DFT results

| crystal | space group | case | experimental value | method | remark | result |
|---|---|---|---|---|---|---|
| FeMgF₄ | C2/c | - | - | mTASK | - | largest spin moment on one atom 3.815 μB |
| Ga₂Rh₂RuMn | Cm | - | - | HSE06 hybrid DFT | - | net magnetic moment 0.7 μB per atom |
| Rh6CuAl5 | Cmmm | (010) surface, 6.3 Å film | - | HSE06 hybrid DFT | - | calculated band gap 0.0 eV |
| (010) Co₂YLa surface | Amm2 | 4.0 Å thin film | - | HSE06 hybrid DFT | - | largest spin moment on one atom 1.988 μB |
| (010) Ni₃Pd₂Co₂ surface | Imm2 | 8.8 Å thin film | - | PET-OMat-S (machine-learned potential) | - | surface energy 2.1 J/m² |
| Sn₃NiPd₁₂ | P4/mmm | neutral Pd monovacancy (V_Pd) (site 1 of 5), 32 atoms per supercell, pure elements as reference | - | r2SCAN+rVV10 | - | formation energy 1.0 eV |
| (101̄0) Ga₃MnY₂ surface | P6₃/mmc | 4.8 Å thin film | - | HSEsol | doubtful: it includes the strain energy of another functional's geometry | surface energy 1.2 J/m² |
| ordered Sn₀.₇₅Ge₀.₂₅C | P4̄3m | - | - | DFT (PBEsol) | - | volume 15 Å³ per atom |
| BaCaLa2Rh | P4/mmm | neutral Ba vacancy, 30-atom cell | - | WC | - | density of states within about 0.4 eV of the Fermi level 1.089 states/eV per atom |
| (111) L12 Pd₃Y surface | Pm3̄m | 4.7 Å thin film | - | DFT-LDA | - | work function 4.4 eV |
| (001) NbZr₄C₄ surface | I4/m | 4.7 Å thin film | - | r2SCAN meta-GGA | - | mean distance to the nearest neighbour 2.199 Å; distance between the film's outermost nuclei 2.302 Å; shortest distance between two atoms 2.191 Å |
| WO₃ | P4/nmm | Fe atom occupying a W lattice site (Fe_W), 12.5% Fe substitution | undoped WO3 (phase not stated): band gap 2.8 eV (indirect, approximate) | DD-RSH-CAM | doubtful: the moment doesn't fit the electron count, so bands are partly filled on this k-mesh | calculated widest gap near the Fermi level 1.192 eV; calculated gap between filled and empty levels 0.000 eV; net spin moment of the cell 3.5 μB; largest spin moment on one atom 1.636 μB |